Simulation summary

Task: estimate the transition-state theory on rev-vdW-DF2//r2SCAN+rVV10 (no better than guessing on published processes) result for the initial uptake of MoO2Br2 after the inhibitor (dimethylamino)trimethylsilane (100 Pa; a layer with a one-molecule gap in each cell wherever it stays) on adsorbate-free TiN(100) paired with non-crystalline SiO2 bearing 4.1 OH per square nanometre (P_prec = 10 Pa) (remark: this method missed its lab check on sticking probabilities; first steps on ideal surfaces, not a film's selectivity; one patch of a glass that a learned potential made; the slab has a lower form; this approach missed its lab check on selectivity).
Answer: log₁₀ of the uptake selectivity ratio, TiN(100) over SiO2, at 250 °C 8.0